DFT results

According to r2SCAN, W3Mo in R-3m has an absorption of a small sphere in water (400 to 700 nm) of 10 μm²/μm³ and an absorption of a small sphere in water (700 to 1350 nm) of 5.4 μm²/μm³.
According to r2SCAN, VCr2Si in P42/mmc has an interband ε2 (0.5 eV) of 45, an interband ε2 (0.75 eV) of 37, an interband ε2 (1 eV) of 52, an interband ε2 (1.25 eV) of 46, an interband ε2 (1.5 eV) of 47 and an interband ε2 (2 eV) of 39.